When wurtzite GaN with Ca on 8.33% of the cation sites and Hf on 8.33% of the cation sites (stress-free, one quasi-random Ga40Ca4Hf4N48 cell) is calculated with r2SCAN (remark: not checked against measurements), the κ_⊥ (static, perpendicular to c, fixed strain) is 10.37 and the clamped static relative permittivity along the c axis is 12.35.

We ran PBEsol on wurtzite Al0.75Sc0.25N with B on 4.17% of the cation sites (stress-free, one quasi-random Al34Sc12B2N48 cell) and found that its κ_⊥ (static, perpendicular to c, fixed strain) is 9.93 and its clamped static relative permittivity along the c axis is 13.37.

We ran PBEsol on wurtzite ZnO with Be on 25% of the cation sites ((0001) film at +2% biaxial strain, one quasi-random Zn36Be12O48 cell) (remark: not checked against measurements) and found that its κ_⊥ (static, perpendicular to c, fixed strain) is 9.95 and its clamped static relative permittivity along the c axis is 10.79.

We ran PBEsol on wurtzite ZnO with Ca on 25% of the cation sites ((0001) film at -3% biaxial strain, one quasi-random Zn36Ca12O48 cell) (remark: not checked against measurements) and found that its κ_⊥ (static, perpendicular to c, fixed strain) is 8.84 and its clamped static relative permittivity along the c axis is 9.79.

We ran LDA on wurtzite AlN with 8.33% Zn and 8.33% Si on the cation sublattice ((0001) film at -2% biaxial strain, one quasi-random Al40Zn4Si4N48 cell) (remark: not checked against measurements) and found that its κ_⊥ (static, perpendicular to c, fixed strain) is 8.15 and its clamped static relative permittivity along the c axis is 9.56.

When wurtzite AlN with O on 6.25% of the anion sites and compensating vacancies on 2.08% of the cation sites ((0001) film at 0% biaxial strain, Al47N45O3 cell) is calculated with PBEsol (remark: not checked against measurements), the κ_⊥ (static, perpendicular to c, fixed strain) is 8.04 and the clamped static relative permittivity along the c axis is 9.89.

When wurtzite AlN with Ca on 8.33% of the cation sites and Si on 8.33% of the cation sites ((0001) film at +2% biaxial strain, one quasi-random Al40Ca4Si4N48 cell) is calculated with PBEsol (remark: not checked against measurements), the κ_⊥ (static, perpendicular to c, fixed strain) is 9.37 and the clamped static relative permittivity along the c axis is 11.07.

When Y-substituted wurtzite AlN (50% cation-site substitution) (stress-free, one quasi-random Al24Y24N48 cell) is calculated with r2SCAN+rVV10, the κ_⊥ (static, perpendicular to c, fixed strain) is 11.54 and the clamped static relative permittivity along the c axis is 16.33.

We ran PBEsol on wurtzite AlN with 8.33% Mg and 8.33% Zr on the cation sublattice ((0001) film at 0% biaxial strain, one quasi-random Al40Mg4Zr4N48 cell) (remark: not checked against measurements) and found that its κ_⊥ (static, perpendicular to c, fixed strain) is 9.15 and its clamped static relative permittivity along the c axis is 11.98.

When B-substituted wurtzite GaN (8.33% cation-site substitution) ((0001) film at +1% biaxial strain, one quasi-random Ga44B4N48 cell) is calculated with r2SCAN (remark: not checked against measurements), the κ_⊥ (static, perpendicular to c, fixed strain) is 10.18 and the clamped static relative permittivity along the c axis is 11.07.

When wurtzite AlN with 33.3% Ca and 16.7% Ta on the cation sublattice (stress-free, one quasi-random Al24Ca16Ta8N48 cell) is calculated with r2SCAN, the κ_⊥ (static, perpendicular to c, fixed strain) is 12.17 and the clamped static relative permittivity along the c axis is 13.14.

When wurtzite AlN with 8.33% Be and 8.33% Ti on the cation sublattice (stress-free, one quasi-random Al40Be4Ti4N48 cell) is calculated with LDA, the κ_⊥ (static, perpendicular to c, fixed strain) is 9.18 and the clamped static relative permittivity along the c axis is 12.00.

We ran r2SCAN on wurtzite AlN with Zn on 4.17% of the cation sites and Hf on 4.17% of the cation sites (stress-free, one quasi-random Al44Zn2Hf2N48 cell) and found that its κ_⊥ (static, perpendicular to c, fixed strain) is 8.14 and its clamped static relative permittivity along the c axis is 9.86.

When In-substituted wurtzite GaN (16.7% cation-site substitution) ((0001) film at -3% biaxial strain, one quasi-random Ga40In8N48 cell) is calculated with LDA (remark: not checked against measurements), the κ_⊥ (static, perpendicular to c, fixed strain) is 9.62 and the clamped static relative permittivity along the c axis is 10.99.

We ran r2SCAN+rVV10 on wurtzite AlN with 16.7% Zn and 16.7% Si on the cation sublattice ((0001) film at +1% biaxial strain, one quasi-random Al32Zn8Si8N48 cell) (remark: not checked against measurements) and found that its κ_⊥ (static, perpendicular to c, fixed strain) is 8.76 and its clamped static relative permittivity along the c axis is 9.84.

When wurtzite GaN with Y on 8.33% of the cation sites (stress-free, one quasi-random Ga44Y4N48 cell) is calculated with r2SCAN (remark: not checked against measurements), the κ_⊥ (static, perpendicular to c, fixed strain) is 10.19 and the clamped static relative permittivity along the c axis is 11.67.

When wurtzite AlN with Y on 8.33% of the cation sites ((0001) film at +3% biaxial strain, one quasi-random Al44Y4N48 cell) is calculated with PBEsol (remark: not checked against measurements), the κ_⊥ (static, perpendicular to c, fixed strain) is 9.57 and the clamped static relative permittivity along the c axis is 11.99.

We ran PBEsol on wz-AlN containing Mg and Zr at overall cation-site fractions of 12.5% and 12.5%, with the dopants filling consecutive (0001) cation layers in turn (stress-free, Al36Mg6Zr6N48 cell) and found that its κ_⊥ (static, perpendicular to c, fixed strain) is 9.76 and its clamped static relative permittivity along the c axis is 10.82.

We ran r2SCAN+rVV10 on wurtzite ZnO with 25% Li and 25% Ga on the cation sublattice (stress-free, one quasi-random Zn24Li12Ga12O48 cell) (remark: not checked against measurements) and found that its κ_⊥ (static, perpendicular to c, fixed strain) is 8.75 and its clamped static relative permittivity along the c axis is 9.31.

We ran LDA on w-AlN with 18.8% Si and 6.25% compensating vacancies on the cation sublattice (stress-free, one quasi-random Al36Si9N48 cell) and found that its κ_⊥ (static, perpendicular to c, fixed strain) is 8.29 and its clamped static relative permittivity along the c axis is 10.26.

We ran r2SCAN+rVV10 on wurtzite AlN with Zn on 16.7% of the cation sites and Hf on 16.7% of the cation sites ((0001) film at +2% biaxial strain, one quasi-random Al32Zn8Hf8N48 cell) (remark: not checked against measurements) and found that its κ_⊥ (static, perpendicular to c, fixed strain) is 9.84 and its clamped static relative permittivity along the c axis is 14.09.

We ran HSE06 on B4 AlN with 4.17% As occupancy of the anion site (stress-free, Al48N46As2 cell) and found that its κ_⊥ (static, perpendicular to c, fixed strain) is 8.17 and its clamped static relative permittivity along the c axis is 9.92.

When Zn-substituted wurtzite BeO (50% cation-site substitution) (stress-free, one quasi-random Be24Zn24O48 cell) is calculated with PBEsol (remark: not checked against measurements), the κ_⊥ (static, perpendicular to c, fixed strain) is 8.90, the clamped static relative permittivity along the c axis is 9.74, the basal-plane high-frequency permittivity ε_∞,11, 3 ∥ c is 3.84 and the ε_∞ parallel to c is 3.94.

When wurtzite GaN with B on 4.17% of the cation sites ((0001) film at -2% biaxial strain, one quasi-random Ga46B2N48 cell) is calculated with r2SCAN (remark: not checked against measurements), the κ_⊥ (static, perpendicular to c, fixed strain) is 9.18 and the clamped static relative permittivity along the c axis is 10.55.